| Compound | Symmetry | Case | Theory | Remark | Electron affinity [eV] |
|---|---|---|---|---|---|
| Cs2KI3 | - | (11-20)-oriented film, t_film ≈ 10 Å, surface ∥ parent {110}_cubic | HSEsol | - | 1.44 |
| tetragonal AgCd2GaS4(100) surface | #121 | thickness t = 11.5 Å | PBEsol | - | 5.03 |
| cubic Na3NbSe4(001) surface | #217 | thickness t = 11.0 Å | r2SCAN | - | 4.35 |
| Mo4S5Se2Te | - | 2D sheet | LDA | doubtful | 4.12 |
| tetragonal B2CS(110) surface | #122 | thickness t = 8.8 Å | MVS | - | 4.08 |
| Ba3GeO | Pnma | (100) surface, 15.1 Å film | HSE06 | - | 1.53 |
| Sc2Sb2STe5 | - | 2D sheet | PBEsol | doubtful | 4.29 |
| tetragonal Ba2SeTe(110) surface | #123 | thickness t = 10.1 Å | optB86b-vdW | - | 2.66 |